DFT results

At the DFT (PBEsol) level, LaInBi$_{2}$ [Cmcm] shows a phonon-limited resistivity at 300 K along the best direction of 24.94 μΩ cm, a ratio of the highest to the lowest resistivity by direction of 2.62, a phonon-limited resistivity at 77 K by Ziman's formula of 7.01 μΩ cm, a rise of the phonon-limited resistivity with temperature at 300 K of 0.341 % per K, a Drude lifetime of the electrons at 300 K of 10.5 fs and a plasma energy in PBEsol of 3.85 eV.
At the r2SCAN+rVV10 level, NaAlSiO$_{4}$ [P2$_{1}$] shows a formation energy of -2.96 eV/atom. When NaAlSiO4 (nepheline, P63) is measured, the formation enthalpy is -2092.8 kJ/mol (298 K).
At the r2SCAN+rVV10 level, NaB3O5 [Pnma] shows a formation energy of -2.55 eV/atom. When NaB3O5 (monoclinic, P21/c) is measured, the formation enthalpy is -2299.1 kJ/mol, or -2.6476 eV/atom (298 K).
According to HSE06 hybrid DFT, RbBeAs [C2/m] has a calculated band gap of 2.12 eV.